Simulation summary

r²SCAN+rVV10 gives antipolar orthorhombic (Pbca) ZrO$_2$ doped with 3.12 cat.% Mg, charge-compensated by oxygen vacancies on 1.56% of the O sites (clamped to the polar phase's (001) plane at +3% biaxial strain, in its own lowest orientation, one quasi-random Zr31MgO63 cell) an effective coordination number of Mg of 5.6, a mean bond distance of Mg to its bonded neighbours of 2.161 Å, an effective coordination number of Zr of 6.7, a mean bond distance of Zr to its bonded neighbours of 2.164 Å, an effective coordination number of O of 3.4 and a mean bond distance of O to its bonded neighbours of 2.161 Å. r²SCAN+rVV10 predicts that vacancy-compensated Mg-doped Pca2₁ Hf$_{0.5}$Zr$_{0.5}$O$_2$, Mg on 3.12% of cation sites and vacancies on 1.56% of O sites ((001) film at +1% biaxial strain, one quasi-random Zr16Hf15MgO63 cell) has an effective coordination number of Mg of 5.3, a mean bond distance of Mg to its bonded neighbours of 2.102 Å, an effective coordination number of Hf of 6.7, a mean bond distance of Hf to its bonded neighbours of 2.134 Å, an effective coordination number of Zr of 6.6 and a mean bond distance of Zr to its bonded neighbours of 2.149 Å.